DFT results

compound, symmetry, system, theory, absolute Seebeck coefficient S(T = 600 K) at doping level N = 1e+18 cm⁻³ [uV/K], absolute Seebeck coefficient S(T = 600 K) at doping level N = 1e+19 cm⁻³ [uV/K], absolute Seebeck coefficient S(T = 600 K) at doping level N = 1e+20 cm⁻³ [uV/K], absolute Seebeck coefficient S(T = 600 K) at doping level N = 1e+21 cm⁻³ [uV/K]
TaRhSn, "F-43m, no. 216", holes in the valence band, HSE06 + spin-orbit coupling, 762, 565, 374, 211